DFT results

near-interfacial As vacancy in the HfO2/InAs(001) heterostructure (In-terminated substrate), 1.9 Å from interface 1 toward the InAs bulk, top cation-terminated (001) InAs/HfO2 boundary, bonds to 4 In / HSE06 (remark: one site in one model; not converged with the cell's size; this method missed its lab check) / Fermi level position above the InAs VBM where the stable charge state changes between +3 and +1: 0.16 eV / conduction band minimum of InAs minus the (+3/+1) charge transition level: 0.08 eV / +3/+1 trap level above the valence band edge of amorphous HfO2: 2.64 eV / depth of the (+3/+1) defect level below the conduction band edge of amorphous HfO2: 2.91 eV
an As vacancy near the interface of Al2O3 on In-terminated InAs(001), 2.0 Å into the InAs from interface 1, the upper cation-terminated (001) face of InAs against Al2O3, at a site bonded to 4 In / HSE06 (remark: one site in one model; a nearby site is lower; a lower state of another sort isn't counted; includes a wider rearrangement of the stack; the defect moves or rebonds away from this site; not converged with the cell's size; this method missed its lab check) / Fermi level position above the InAs VBM where the stable charge state changes between +3 and +1: 0.21 eV / conduction band minimum of InAs minus the (+3/+1) charge transition level: 0.04 eV / +3/+1 trap level above the valence band edge of amorphous Al2O3: 2.55 eV / depth of the (+3/+1) defect level below the conduction band edge of amorphous Al2O3: 2.89 eV